DFT results

| Crystal | Symmetry | Case | Functional | Remark | Computed band gap [eV] | observed |
|---|---|---|---|---|---|---|
| LiCu2PSe4 | Pmn21 | - | r2SCAN+rVV10 | - | 1.06 | - |
| CaAlSiN3 | P21 | - | HSE06 | - | 4.75 | CaAlSiN3 (orthorhombic, Cmc21): band gap 4.91 eV |
| VTe2I2 | C2/m | - | HSE06 | - | 1.32 | - |
| monoclinic Al$_5$Co$_4$Si | C2/m | - | r2SCAN | - | 0.00 | - |
| CaBiTaO5 | P1 | - | HSE06 | - | 4.38 | - |
| AgAlTeSe | I212121 | start: r²SCAN | GW (G0W0@r2SCAN) | - | 2.35 | - |
| tetragonal Al$_2$ZnS$_4$ | I$\bar{4}$ | - | HSE06 | - | 4.27 | Al2ZnS4 (layered hexagonal): band gap 4.36 eV |
| cubic Bi$_8$Ni$_8$HfPr$_7$ | F$\bar{4}$3m | - | HSE06 | 4f levels left out | 0.00 | - |
| BiNiO(AsO4) | P-1 | - | r2SCAN+U+rVV10 | - | 3.54 | - |
| hexagonal TaSmB$_4$ | P6/mmm | - | r2SCAN+rVV10 | 4f levels left out | 0.00 | - |
| monoclinic Zr$_3$YN$_4$ | C2/m | - | r2SCAN | - | 0.00 | - |
| monoclinic GeW$_2$O$_8$ | P2/c | - | HSE06 | - | 4.24 | - |